DFT results

## SiO2 (No. 9)
r2SCAN shifted to the HSE06 gap results
RI (long-wavelength limit): 1.45
ε∞: 2.10
refractive index at a wavelength of 589 nm: 1.46
Δn(λ → ∞): 0.006
birefringence at 589 nm: 0.006
Abbe's number: 90
experimental value: refractive index = 1.47 (tridymite, at 589 nm, average over directions), size of the birefringence = 0.004 (tridymite (monoclinic), at 589 nm); SiO2 (amorphous): electronic permittivity = 2.15 (high-frequency dielectric constant)

## CoBr2·2H2O (C2/m)
r2SCAN+U+rVV10 shifted to the HSE06 gap results
RI (long-wavelength limit): 1.77
ε∞: 3.13
refractive index at a wavelength of 589 nm: 1.80
Δn(λ → ∞): 0.101
birefringence at 589 nm: 0.109
Abbe's number: 34